DFT results

With DFT (LDA), we obtain for Si<sub>2</sub>CGe in I-42d, no. 122 (-1.5% equibiaxial strain in (001)) a volume per atom of 14.3 Å^3/atom.

Calculations on t-HfO<sub>2</sub> (-3.6% equibiaxial strain in (001)) with PET-OMAD-S (machine-learned potential) yield a mean phonon thermal conductivity κ<sub>ph</sub> at a temperature of 300 K of 7.058 W m⁻¹ K⁻¹, a κ<sub>ph</sub>(300 K) perpendicular to the c axis of 8.006 W m⁻¹ K⁻¹, a c-axis component of the lattice thermal conductivity tensor at 300 K of 5.161 W m⁻¹ K⁻¹ and a κ<sub>l</sub>,avg (300 K, no isotope scattering) of 7.069 W m⁻¹ K⁻¹. In experiments on unstrained HfO2 (phase not stated), the thermal conductivity is 1.73 W/(m K) (ceramic, density 9.0 g/cm3), the thermal conductivity is 1.1 W/(m K) (298 K) and the thermal conductivity is 1.7 W/(m K) (298 K, typical insulator ceramic, specific gravity 9.0).

With MACE-MPA-0 (machine-learned potential), we obtain for Ti<sub>2</sub>MoSn in Ama2, no. 40 an E<sub>form</sub> of -0.29 eV per atom.

Calculations on CdZnSnSe<sub>4</sub> in I-4, no. 82 (+2% equibiaxial strain in (001), other strain components zero) with DFT-HSE06 yield a calculated VBM–CBM gap of 1.75 eV.

With MACE-MPA-0 (machine-learned potential), we obtain for Sr2Ga2Al in Immm (remark: doubtful: it relaxed to a cell whose proportions differ from the given one's by over 8%) an E<sub>form</sub> of -0.37 eV per atom.

Calculations on LiRuPdIn in F-43m, no. 216 with DFT-PBEsol yield a DOS within ~0.2 eV of E<sub>F</sub> of 0.799 states/eV per atom, a mean Fermi speed of 4.022 10⁵ m/s, a Voigt–Reuss–Hill shear modulus of 47.58 GPa, an E<sub>VRH</sub> of 127.8 GPa, an elastic stiffness c11 of 171.0 GPa and an elastic stiffness c12 of 118.4 GPa.

Calculations on Hf<sub>2</sub>CSe in R3m, no. 160 with DFT-PBEsol yield a DOS within ~0.2 eV of E<sub>F</sub> of 0.120 states/eV per atom, a Voigt–Reuss–Hill shear modulus of 126.8 GPa, an E<sub>VRH</sub> of 306.3 GPa, an elastic stiffness c11 of 322.4 GPa, an elastic stiffness c12 of 80.12 GPa and an elastic stiffness c13 of 108.3 GPa.

With HISS, we obtain for WMoSe3Te in P3m1 a calculated smallest direct gap of 1.018 eV.

With r²SCAN+D3(BJ)-ATM, we obtain for K<sub>2</sub>AlTlTe<sub>4</sub> in I-42m, no. 121 (remark: doubtful) an ε(0) of 11.5.

Calculations on InSiS<sub>3</sub> in P-31m, no. 162 (+1% equibiaxial strain in (0001)) with r²SCAN+D3(BJ) yield an E(ε) − E(0) of 2.205 meV per atom and a direction-averaged in-plane stress σ<sub>ip</sub> (positive for tension) of 1.597 GPa.

Calculations on A15 Mo<sub>3</sub>Sn with DFT-HSE06 yield a DOS within ~0.2 eV of E<sub>F</sub> of 0.478 states/eV per atom.

Calculations on Si<sub>7</sub>C in I-42m, no. 121 (under an applied pressure of 2.5 GPa) with DFT-PBEsol (remark: without LO-TO splitting) yield an ω<sub>max</sub>(Γ) of 720 cm⁻¹.

With DFT-PBEsol, we obtain for B19 VPt (under uniaxial strain of -1.6% in the [010] direction) (remark: without LO-TO splitting) an ω<sub>max</sub>(Γ) of 266 cm⁻¹.

With HSE03, we obtain for MgAgGaTe<sub>3</sub> in Cm, no. 8 a volume per atom of 32.1 Å^3/atom.

Calculations on CuLaO<sub>2</sub> in R-3m, no. 166 with r²SCAN+D3(BJ) yield a m<sub>e</sub>* of 0.40 m_e.

With DFT (LDA), we obtain for Si2N2O in Cmc21 (-4.5% biaxial strain in the (010) plane, other dimensions held) a calculated VBM–CBM gap of 5.75 eV.

With DFT-r2SCAN, we obtain for PbMg4Te2Se3 in Cm (remark: doubtful) a reciprocal of the direction-averaged inverse hole effective mass of 1.484 m_e.

With PBEsol+U, we obtain for TbSH in P4/nmm a DOS within ~0.2 eV of E<sub>F</sub> of 1.807 states/eV per atom, a DOS spin polarization near E<sub>F</sub> of -95.37 % and a maximum local spin moment of 5.822 μB.

With DFT-r2SCAN, we obtain for BaPdAlGa in R3m, no. 160 (using the BaPdZnGa cell parameters) a DOS within ~0.2 eV of E<sub>F</sub> of 0.687 states/eV per atom, a mean Fermi speed of 3.836 10⁵ m/s, a directionally averaged bare plasma frequency of 4.128 eV, an in-plane Drude plasma frequency of 4.586 eV, a direction-averaged ρλ of 16.32 10⁻¹⁶ Ω m² and an in-plane ρλ product of 15.85 10⁻¹⁶ Ω m².

Calculations on KRb3Sr4Bi2As2 in Imm2 with DFT-HSE06 yield an E<sub>form</sub> of -0.82 eV per atom.

With HSEsol, we obtain for BaInPdCd in R3m a DOS within ~0.2 eV of E<sub>F</sub> of 0.531 states/eV per atom, a mean Fermi speed of 5.384 10⁵ m/s, a Voigt–Reuss–Hill shear modulus of 20.03 GPa, an E<sub>VRH</sub> of 52.27 GPa, an elastic stiffness c11 of 95.35 GPa and an elastic stiffness c12 of 51.91 GPa.

With r²SCANh, we obtain for ordered In<sub>0.25</sub>Al<sub>0.75</sub>N in P3m1, no. 156 (under uniaxial strain of +3% in the [0001] direction) a calculated VBM–CBM gap of 2.18 eV.

Calculations on CsLiCdS<sub>2</sub> in I-4m2, no. 119 with DFT-PBEsol yield a reciprocal of the direction-averaged inverse hole effective mass of 0.688 m_e, a Voigt–Reuss–Hill shear modulus of 16.80 GPa, an E<sub>VRH</sub> of 41.93 GPa, an elastic stiffness c11 of 63.42 GPa and an elastic stiffness c12 of 11.32 GPa.

Calculations on BaCd3S4 in P4/mmm (at 2 GPa) with DFT-HSE06 yield a volume per atom of 23.1 Å^3/atom.

With r²SCAN+D3(BJ), we obtain for AsP<sub>7</sub>S<sub>12</sub> in P1, no. 1 a D<sub>calc</sub> of 2.475 g/cm^3, a mean NN distance of 2.132 angstrom, a lattice parameter a of 4.365 angstrom, a b-axis lattice constant of 9.590 angstrom, a lattice parameter c of 10.84 angstrom and an average distance from As to its 3 nearest neighbors of 2.279 angstrom.

With GFN1-xTB (tight binding), we obtain for ordered GaP<sub>0.4</sub>As<sub>0.4</sub>Sb<sub>0.2</sub> in Imm2, no. 44 a volume per atom of 24.3 Å^3/atom.

Calculations on Hf3CO2 in Immm (+1% biaxial strain in the (001) plane) with HISS+SOC yield a calculated VBM–CBM gap of 0.00 eV.

With r²SCAN+SOC, we obtain for La5ScIn2N2 in I4/mmm a volume per atom of 25.5 Å^3/atom.

Calculations on Sn<sub>2</sub>HfSiO<sub>8</sub> in C2/m, no. 12 with DD-r²SCANH yield a calculated VBM–CBM gap of 5.49 eV.

With r²SCAN+D3(BJ), we obtain for AuCd-type NbPt (+1.6% [001] uniaxial strain, lateral dimensions fixed) a DOS within ~0.2 eV of E<sub>F</sub> of 0.830 states/eV per atom, a mean Fermi speed of 4.188 10⁵ m/s, an E(ε) − E(0) of 5.261 meV per atom and a σ<sub>uniaxial</sub> (tensile > 0) of 6.415 GPa.

Calculations on Mg2SeS in P4/nmm (2 + 2 superlattice) with DFT-r2SCAN yield a mean phonon thermal conductivity κ<sub>ph</sub> at a temperature of 300 K of 7.151 W m⁻¹ K⁻¹, a κ<sub>ph</sub>(300 K) perpendicular to the c axis of 7.814 W m⁻¹ K⁻¹, a c-axis component of the lattice thermal conductivity tensor at 300 K of 5.824 W m⁻¹ K⁻¹ and a κ<sub>l</sub>,avg (300 K, no isotope scattering) of 7.315 W m⁻¹ K⁻¹.

Calculations on CaLaCd<sub>2</sub> in Fm-3m, no. 225 with DFT-PBEsol yield a calculated VBM–CBM gap of 0.00 eV.